## CrSn6Ge6Te13 (P1)
PBEsol results
theoretical band gap: 0.0 eV

## NaLiSn3O7 (P-1)
HSE06 results
theoretical band gap: 4.0 eV

## FePd3 (P-3m1)
r²SCAN results
theoretical band gap: 0.0 eV
observed: FePd3 (Pm-3m): band gap = 0 eV (a metal, no gap)

## LaScGe (I4/mmm)
r²SCAN results
theoretical band gap: 0.0 eV

## CsNi2B2 (Pmm2)
r²SCAN results
theoretical band gap: 0.0 eV

## LiBiS2 (Cmme)
DD-RSH-CAM with spin-orbit coupling results
theoretical band gap: 1.3 eV

## Cs6Ga13Al4Si4As13 (F-43m)
r²SCAN+rVV10 results
theoretical band gap: 0.0 eV

## K3Yb2(PO4)3 (Ia-3d)
HSE06 results
theoretical band gap: 4.5 eV

## Cs4TiSiAs4 (I222)
HSE06 results
theoretical band gap: 1.3 eV

## CuAsO3 (R-3)
r²SCAN+D4 results
theoretical band gap: 0.0 eV

## ZnGa2O4 spinel
DD-r²SCANH with spin-orbit coupling results
theoretical band gap: 5.7 eV

## NaAl2TaN4 (P-3m1)
HSE06 results
theoretical band gap: 1.8 eV

## Li7Ag2Ta15O44 (R3)
r²SCAN results
theoretical band gap: 0.7 eV

## Ba3WN4 (Pbca)
HSE06 results
theoretical band gap: 2.9 eV

## Ca2SnSe3 (C2/m)
DD-r²SCANH with spin-orbit coupling results
theoretical band gap: 2.7 eV

## Ba3Rh2O9 (R-3c)
HSE06 results
theoretical band gap: 2.2 eV